Computed values

P31c Si3N4(10-10) on I-42d CuGaSe2(110) / r2SCAN+rVV10 with HSE06 band edges / valence-band offset (Si₃N₄ minus CuGaSe₂): -0.955 eV / conduction-band offset (Si₃N₄ minus CuGaSe₂): 3.82 eV
NiWO₄(010) on ZnWO₄(010) / r2SCAN+rVV10 with HSE06 band edges / valence-band offset (NiWO₄ minus ZnWO₄): 0.818 eV / conduction-band offset (NiWO₄ minus ZnWO₄): 0.357 eV
cubic GeTe(100) on CrCl₃(0001) / r2SCAN+rVV10 with HSE06 band edges / valence-band offset (GeTe minus CrCl₃): 3.42 eV / conduction-band offset (GeTe minus CrCl₃): -0.214 eV
NaI(100) on BaHCl(001) / r2SCAN+rVV10 with HSE06 band edges / valence-band offset (NaI minus BaHCl): 0.260 eV / conduction-band offset (NaI minus BaHCl): 0.295 eV